An ordered monolayer of the amine C10H6F17N (R-NH2 → RNH2*, R = 1H,1H,2H,2H-perfluorodecyl) on bare WC(0001), ending in W (surface density 2.28 molecules per nm², 1 in each cell) was studied in optB88-vdW on rev-vdW-DF2 geometries (remark: not checked against measurements), where its ΔE_rxn per molecule (vs uncoated surface + gas, negative if favourable) equals -2.36 eV.
Within r2SCAN+rVV10 on rev-vdW-DF2 geometries, an ordered monolayer of the carboxylic acid C5H10O2 (R-COOH → RCOO* + H*, R = butyl, H* on a surface anion) on bare rutile TiO2(110) (2.61 molecules per nm², 1 per cell) (remark: not checked against measurements; sensitive to the slab's thickness) is found to have a ΔE_rxn per molecule (vs uncoated surface + gas, negative if favourable) of -2.32 eV.
An ordered monolayer of the aminosilane C15H36N2Si (O-H* + R-SiMe2(NMe2) → O-SiMe2R* + HNMe2, R = 11-aminoundecyl) on hydroxylated α-Al2O3(0001) surface with 15.3 bridging OH groups per nm² (surface density 3.41 molecules per nm², 2 in each cell) was studied in rev-vdW-DF2 (remark: not checked against measurements), where its ΔE_rxn per molecule (vs uncoated surface + gas, negative if favourable) equals -0.18 eV and its areal reaction energy ΔE/A (uncoated surface and gas as reference, ΔE < 0 favorable) equals -0.6 eV/nm².
Within r2SCAN+rVV10 on rev-vdW-DF2 geometries, an ordered monolayer of the alcohol C12H26O (R-OH → RO* + ½ H2, R = dodecyl) on (111) face of bare iridium (surface density 5.24 molecules per nm², 1 in each cell) (remark: not checked against measurements; a thicker slab probably binds a little more strongly) is found to have a ΔE_rxn per molecule (vs uncoated surface + gas, negative if favourable) of -0.89 eV.
An ordered monolayer of the thiol C11H24OS (R-SH → RS* + H*, R = 11-hydroxyundecyl, H* on a surface anion) on clean GaN(10-10) surface (surface density 3.04 molecules per nm², 1 in each cell) was studied in BEEF-vdW on rev-vdW-DF2 geometries (remark: not checked against measurements), where its ΔE_rxn per molecule (vs uncoated surface + gas, negative if favourable) equals -3.22 eV.
Within optB88-vdW on rev-vdW-DF2 geometries, an ordered monolayer of the phosphonic acid C8H19O3P (R-PO(OH)2 → RPO3H* + H*, R = octyl, H* on a surface anion) on pristine (110) surface of rutile SnO2 (surface density 3.11 molecules per nm², 2 in each cell) (remark: not checked against measurements; sensitive to the slab's thickness; a proton has passed between the heads, so the equation gives their average form) is found to have a ΔE_rxn per molecule (vs uncoated surface + gas, negative if favourable) of -4.23 eV.
An ordered monolayer of the carboxylic acid C9H18O2 (R-COOH → RCOO* + ½ H2, R = octyl) on (111) face of bare nickel (surface density 4.81 molecules per nm², 1 in each cell) was studied in optB88-vdW on rev-vdW-DF2 geometries (remark: not checked against measurements), where its ΔE_rxn per molecule (vs uncoated surface + gas, negative if favourable) equals -1.87 eV.
An ordered monolayer of the sulfonic acid C8H18O3S (R-SO3H → RSO3* + H*, R = octyl, H* on a surface anion) on bare wurtzite ZnO(10-10) (surface density 3.98 molecules per nm², 2 in each cell) was studied in r2SCAN+rVV10 on rev-vdW-DF2 geometries (remark: not checked against measurements), where its ΔE_rxn per molecule (vs uncoated surface + gas, negative if favourable) equals -3.36 eV.